DFT results

| compound | space group | case | experimental value | method | remark | result |
|---|---|---|---|---|---|---|
| Al4As3P | P-43m | - | - | PET-OMat-S (machine-learned potential) | doubtful | κl,avg (300 K) 51.16 W m⁻¹ K⁻¹; average κL at room temperature (isotopically pure) 51.16 W m⁻¹ K⁻¹ |
| In2AlN3 | I-4m2 | - | - | PET-OMat-S (machine-learned potential) | - | κl,avg (300 K) 65.56 W m⁻¹ K⁻¹; basal-plane (⊥ c) lattice thermal conductivity at room temperature 75.24 W m⁻¹ K⁻¹; average κL at room temperature (isotopically pure) 66.09 W m⁻¹ K⁻¹ |
| fluorite-type barium chloride | - | at 6 GPa | - | PET-MAD-S 1.6 (machine-learned potential) | - | κl,avg (300 K) 8.419 W m⁻¹ K⁻¹; average κL at room temperature (isotopically pure) 8.595 W m⁻¹ K⁻¹ |
| rock-salt SrSe | Fm-3m | - | - | PET-OMat-S (machine-learned potential) | - | κl,avg (300 K) 12.19 W m⁻¹ K⁻¹; average κL at room temperature (isotopically pure) 12.90 W m⁻¹ K⁻¹ |
| CaCd2As2 | P-3m1 | - | - | PET-OMAD-S (machine-learned potential) | - | κl,avg (300 K) 2.297 W m⁻¹ K⁻¹; basal-plane (⊥ c) lattice thermal conductivity at room temperature 2.443 W m⁻¹ K⁻¹; c-axis lattice thermal conductivity at room temperature 2.005 W m⁻¹ K⁻¹; average κL at room temperature (isotopically pure) 2.309 W m⁻¹ K⁻¹ |
| BaMg2Sb2 (barium magnesium antimonide) | P-3m1 | - | - | PET-MAD-S 1.6 (machine-learned potential) | - | κl,avg (300 K) 5.782 W m⁻¹ K⁻¹; basal-plane (⊥ c) lattice thermal conductivity at room temperature 5.795 W m⁻¹ K⁻¹; c-axis lattice thermal conductivity at room temperature 5.756 W m⁻¹ K⁻¹; average κL at room temperature (isotopically pure) 5.872 W m⁻¹ K⁻¹ |
| zinc-blende BeSe | F-43m | - | - | PET-OMAD-S (machine-learned potential) | - | κl,avg (300 K) 110.0 W m⁻¹ K⁻¹; average κL at room temperature (isotopically pure) 241.0 W m⁻¹ K⁻¹ |
| c-boron phosphide | - | - | thermal conductivity = 540 W/(m K) | PET-MAD-S 1.6 (machine-learned potential) | - | κl,avg (300 K) 452.7 W m⁻¹ K⁻¹; average κL at room temperature (isotopically pure) 498.8 W m⁻¹ K⁻¹ |
| zinc-blende cadmium selenide | F-43m | at 4.5 GPa | CdSe (wurtzite, P63mc) at ambient pressure: thermal conductivity = 6.2 W/(m K) (single crystal) | GGA-PBEsol | - | κl,avg (300 K) 2.936 W m⁻¹ K⁻¹; average κL at room temperature (isotopically pure) 2.979 W m⁻¹ K⁻¹ |
| zinc-blende CdTe | F-43m | -1.5% biaxial strain in the (001) plane | unstrained CdTe (F-43m): thermal conductivity = 0.06 W/(cm K) (300 K); unstrained CdTe (sphalerite, F-43m): thermal conductivity = 5.85 W/(m K) (300 K) | PET-OMAD-S (machine-learned potential) | - | κl,avg (300 K) 6.571 W m⁻¹ K⁻¹; basal-plane (⊥ c) lattice thermal conductivity at room temperature 6.464 W m⁻¹ K⁻¹; c-axis lattice thermal conductivity at room temperature 6.785 W m⁻¹ K⁻¹; average κL at room temperature (isotopically pure) 6.740 W m⁻¹ K⁻¹ |
| c-boron nitride | - | at 4 GPa | BN (zincblende, F-43m) at ambient pressure: thermal conductivity = 7.6 W/(cm K) (298 K) | PET-OMat-S (machine-learned potential) | - | κl,avg (300 K) 803.2 W m⁻¹ K⁻¹; average κL at room temperature (isotopically pure) 1651 W m⁻¹ K⁻¹ |
| zinc-blende aluminum arsenide | - | at 1 GPa | AlAs (F-43m) at ambient pressure: thermal conductivity = 0.91 W/(cm K), or 91 W/(m K) | PET-OMat-S (machine-learned potential) | - | κl,avg (300 K) 74.33 W m⁻¹ K⁻¹; average κL at room temperature (isotopically pure) 74.33 W m⁻¹ K⁻¹ |